DFT results

* (112̄0)-oriented TaMo₂CN₂ surface [P6̄m2, no. 187], 8.7 Å thick film: r2SCAN+SOC (remark: doubtful: it includes the strain energy of another functional's geometry) surface energy per unit area 3.1 J m⁻²
* (110)-oriented HfAuAg surface [P4/mmm, no. 123], 9.9 Å thick film: HSE06 electron work function 4.5 eV
* (100)-oriented ordered PtGe₀.₅Sn₀.₅ surface [Pmmn, no. 59], 4.0 Å thick film: LDA average DOS within approximately ±0.2 eV of the Fermi level 0.567 states/eV per atom
* PdAuAl₄, (101) surface slab, ~14 Å thick ({111} of the parent cubic lattice): HISS electron work function 4.4 eV
* LN-type zinc metatitanate, Be_Zn, substituted fraction x = 1/8: r²SCAN length of lattice vector a 5.040 angstrom, c-axis length 13.81 angstrom, average distance from the dopant site to its 6 nearest neighbors 2.203 angstrom, ΔV_atom/V_atom -1.284 %
* In3SeF7, Br substituting for F (site 1 of 3) in a sheet, 1 in 21: r²SCAN (remark: doubtful) ionization potential (IP) 7.9 eV
* BaMgZn₂Al₂ [P3̄m1, no. 164], Znᵢ (q = 0), supercell of 24 atoms: r²SCAN largest displacement of a host atom 0.948 angstrom
* MgPd₂Au₅ [Pbam, no. 55], Cd_Au (site 3 of 3), substituted fraction x = 1/20: r²SCAN average DOS within approximately ±0.4 eV of the Fermi level 0.246 states/eV per atom
* (110)-oriented NbRuCu surface [I4mm, no. 107], 9.1 Å thick film: BEEF-vdW (remark: doubtful: it includes the strain energy of another functional's geometry) surface energy per unit area 2.0 J m⁻²
* ordered Sn₀.₁₂₅Si₀.₃₇₅Ge₀.₅C [Fmm2, no. 42]: LDA CBM effective mass 0.39 m_0
* In₂SSeTe [Cm, no. 8], two-dimensional crystal, 3-layer-thick film: HSE06+D3(BJ) calculated band gap E_g 0.0 eV
* Ba₆PtS₅ [C2/m, no. 12], V_Ba (q = 0) (site 2 of 2), supercell of 36 atoms: SOGGA total spin moment per cell 1.999 μ_B, highest spin magnetic moment among all atomic sites 0.395 μ_B
* UPdSb₂ [P4/nmm, no. 129]: rVV10 average DOS within approximately ±0.4 eV of the Fermi level 1.517 states/eV per atom, highest spin magnetic moment among all atomic sites 1.843 μ_B
* Zr₈N₂O [C2/m, no. 12]: LDA (remark: doubtful: it includes the strain energy of another functional's geometry) formation energy -1.5 eV per atom
* (001)-oriented TaNi₄P₂ surface [P4₂/mnm, no. 136], 3.5 Å thick film: PBEsol surface energy per unit area 2.2 J m⁻²
* GeSi₂ [Fmmm, no. 69], V_Ge (q = 0) (next to 2 Ge and 2 Si), 60-atom supercell, Si-rich conditions: AM05 (remark: doubtful: it includes the strain energy of another functional's geometry) defect formation energy 2.8 eV
* GeBi2Te4 [R-3m], Hg substituting for Bi, 1 in 8: r²SCAN (remark: doubtful: it includes the strain energy of another functional's geometry) ΔE_sub 0.9 eV
* (001)-oriented YNi₄As₂ surface [P4₂/mnm, no. 136], 5.6 Å thick film: SOGGA calculated band gap E_g 0.0 eV
* AuSe6Br2 [P-1], Te substituting for Br, 1 in 6: rVV10 ΔE_sub 0.8 eV
* (101̄0)-oriented Sc₆WSb₂ surface [P6̄2m, no. 189], 6.5 Å thick film: mBEEF (remark: doubtful: it includes the strain energy of another functional's geometry) surface energy per unit area 1.0 J m⁻²
* ordered SnGe₁.₅Si₀.₅N₄ [R3m, no. 160], Sn_Ge (q = 0), vs. pure elements, 28 atoms/cell: r²SCAN defect formation energy 0.7 eV
* rhombohedral indium oxide, Li_In, 25% Li-doped: r²SCAN total spin moment per cell 2 μ_B, highest spin magnetic moment among all atomic sites 0.409 μ_B
* Ba₂SmCu₃O₆ [P4/mmm, no. 123]: PBEsol length of lattice vector a 3.838 angstrom, c-axis length 11.86 angstrom; vs measured: a = 3.884, c = 11.822 Å (tetragonal, oxygen-deficient)
* NaLiTe [P4/nmm], (100) surface, 13.4 Å film: rMS-RPBEl electron affinity (EA) 2.0 eV
* (001)-oriented Au₂CuSn₄ surface [C2/m, no. 12], 17.6 Å thick film: r²SCAN surface energy per unit area 0.6 J m⁻²
* (101̄1)-oriented Y₂Hf₂Ir₃ surface [R3̄m, no. 166], 11.7 Å thick film: MACE-MPA-0 (machine-learned potential) surface energy per unit area 1.5 J m⁻²
* phosphorus pentasulfide (P₂S₅) [C2/c, no. 15], Si_P, substituted fraction x = 1/8: LDA total spin moment per cell 0.995 μ_B, highest spin magnetic moment among all atomic sites 0.533 μ_B
* (100)-oriented ordered Cs₀.₂K₀.₈H surface [C2/m, no. 12], 11.7 Å thick film: HSEsol electron affinity (EA) 1.0 eV
* CaIrCoSi₂ [I4̄m2, no. 119]: LDA (remark: doubtful: it includes the strain energy of another functional's geometry) formation energy -0.9 eV per atom
* Pt₂GaSi [P2₁/m, no. 11]: PBEsol formation energy -0.7 eV per atom
* ordered Y₂NBr₀.₅Cl₂.₅ [Cm, no. 8]: r²SCAN formation energy -2.4 eV per atom
* Ti₂InN MAX phase, As_In, 25% As-doped: PBEsol average DOS within approximately ±0.4 eV of the Fermi level 0.521 states/eV per atom